Simulation summary

| formula | case | functional | remark | result |
|---|---|---|---|---|
| Si0.5Ge0.5(100), with OH on each dimer's Si and H on its Ge, on alternate sides of the row | reaction Ge-H* + aniline → Ge-NHPh* + H2, 1.22 nm² cell | r2SCAN+rVV10 | not checked against measurements; one random arrangement of the alloy | ΔEr for forming the adsorbed products from the non-interacting reactants -0.37 eV; ΔEr for non-interacting reactants going to non-interacting products -0.27 eV; desorption energy E_des of the gas-phase product 0.10 eV |
| C in place of N at the 180° domain wall on (10-10) in wurtzite AlN | the zigzag inversion boundary IDB*, charge -1, one defect per 93 Å² of wall, wall moving held flat | PBEsol on r2SCAN+rVV10 geometries | not checked against measurements | pristine-wall migration barrier for the same area of wall 2.868 eV |
| amorphous In-Ga-O with In:Ga = 1:2 | O atom (bonded to 1 In and 2 Ga; 3.11 Å from the defect) at an O vacancy holding one H (charge +1; as H on metal; the missing O was bonded to 1 In and 2 Ga; nearest metals Ga at 1.9 Å, Ga at 2.0 Å, In at 2.3 Å, In at 3.3 Å and Ga at 3.5 Å) | HSE06 on r2SCAN geometries | such values missed their lab check; a learned potential made the glass | C_Q(¹⁷O) 6.30 MHz |
| amorphous oxide with a metal composition of In:Ga:Zn = 1:1:4 | Zn atom (bonded to 3 O and 1 H; to 4 O without the defect; 1.77 Å from the defect) at an O vacancy holding one H (charge +1; as H on metal; the missing O was bonded to 1 In and 3 Zn; nearest metals Zn at 1.7 Å, Zn at 1.9 Å, In at 2.2 Å, Zn at 2.5 Å and Ga at 3.6 Å) | LAK on r2SCAN geometries | such values missed their lab check; a learned potential made the glass | nuclear quadrupole coupling constant C_Q of ⁶⁷Zn -19.3 MHz |
| pristine W(110) surface | reaction BCl3 → BCl2* + Cl* (dissociative adsorption), 1.13 nm² cell | transition-state theory on rev-vdW-DF2//r2SCAN+rVV10 | r2SCAN+rVV10 missed its lab check on barriers | log₁₀ of the first-order rate constant for reaction from the adsorbed state, in s⁻¹, at 100 °C 11.8; log₁₀ of the first-order rate constant for reaction from the adsorbed state, in s⁻¹, at 200 °C 12.1 |
| amorphous InGaZnO4 | O atom (bonded to 1 In and 2 Zn; 2.67 Å from the defect) at an O vacancy (charge +2; the missing O was bonded to 1 In, 1 Ga and 1 Zn; nearest metals Ga at 2.1 Å, Zn at 2.1 Å, In at 2.5 Å, Ga at 3.0 Å and Zn at 3.4 Å) | DFT-r2SCAN | not checked against measurements; a learned potential made the glass; without the cell's charged background, about 0.2 eV higher per unit of positive charge; with the core hole its sign may differ | O 1s binding energy shift without final-state effects, relative to the O average in the defect-free film -0.33 eV; O 1s binding energy shift in the initial-state approximation, relative to the same atom without the defect 0.33 eV |
| a free film of θ (C2/m) Al2O3 | bare, from bulk and surface energies alone | r2SCAN on r2SCAN+rVV10 geometries | the same calculation in r2SCAN+rVV10 missed its lab check | thickness below which it is more stable than the α (corundum, R-3c) phase (at that phase's density) 5.4 nm |
| gas-phase ion-pair formation e⁻ + PdMe2 → PdMe⁺ + CH3⁻ + e⁻ | - | ωB97M-V//ωB97X-D3(BJ) | not checked against measurements | thermodynamic threshold (T = 0 K) 9.79 eV |
| Ta(NMe2)5 adsorbed on hydroxylated monoclinic ZrO2(-111), with 4.5 bridging OH per nm² | coverage 0.75 per nm², intact | r2SCAN+rVV10 | not checked against measurements; at best metastable, as a reacted form is lower in r2SCAN+rVV10; a bond of the surface opens | ΔE_ads (negative means binding) -1.49 eV |
| bare Rh(111) surface | C atom (bonded to H, 2 C and Zr; one of 5 alike) of intact adsorbed ZrCp(NMe2)3, coverage 1.01 per nm² | r2SCAN on r2SCAN+rVV10 geometries | - | Bader charge on C in the ground state -0.18 e; spread of initial-state C 1s binding-energy shifts over like sites (maximum minus minimum) 0.10 eV |
| isolated neutral Mg–Br atom pair | lowest electronic state found, classical scattering by the repulsive part of the potential, by centre-of-mass energy | scalar-relativistic Hartree-Fock | not checked against measurements | transport cross section at 100 eV 3.39 Å² |
| gaseous HfCl3(OAc) | name: (acetato)trichlorohafnium | ωB97X-D3(BJ) | - | smallest hafnium–chlorine internuclear separation (central atom to ligand) 2.327 Å; maximum centre-to-ligand Hf–Cl distance 2.340 Å; smallest hafnium–oxygen internuclear separation (central atom to ligand) 2.144 Å; maximum centre-to-ligand Hf–O distance 2.211 Å; smallest ∠(Cl–Hf–Cl) 103 degrees; max. bond angle Cl-Hf-Cl 114 degrees |
| amorphous phase of Si₄O₅N₂ | reaction Si-O + NH3 → Si-NH2 + H-O of one molecule with one Si-O bond, at one 1.67 Å bond picked for a low transition state and for a low product, with the attacked Si bonded to 3 O and 1 N, and the leaving O to 2 Si at an angle of 91° to the bond | r2SCAN+rVV10 | not checked against measurements; a learned potential made the glass; other bonds change too; the molecule is no longer intact at the start | pre-reactive complex energy relative to the separated reactants (free molecule and empty glass) -0.62 eV |
| gaseous Zr(iPr)(OMe)3 | name: isopropyltrimethoxozirconium | binary-encounter-Bethe (BEB) theory on Hartree-Fock orbitals with an ωB97M-V threshold | not checked against measurements; Hartree-Fock's electronic state may differ from DFT's | total electron impact ionisation cross-section at 8 eV 0.0147 Å²; total electron impact ionisation cross-section at 10 eV 0.462 Å²; total electron impact ionisation cross-section at 12 eV 0.922 Å²; total electron impact ionisation cross-section at 15 eV 3.05 Å²; total electron impact ionisation cross-section at 20 eV 8.10 Å²; total electron impact ionisation cross-section at 30 eV 16.1 Å² |
| bare Mo(110) | MoO2Cl2 adsorbed on a full inhibitor layer of phenol (bound by phenol → C6H5O* + ½ H2; 2.6 per nm²), less one molecule per cell,, 1.54 nm² cell, gas at 10 Pa | transition-state theory on r2SCAN+rVV10 | not checked against measurements; with estimated vibrations | log10 of the equilibrium fractional coverage by the intact molecule at 400 °C, ignoring reactions 0.0 |
| the gas-phase dissociation AlH3(CO) → AlH2(CO) + H | - | PBE0-D3(BJ)//ωB97X-D3(BJ) | not checked against measurements | bond dissociation energy D_0 2.92 eV |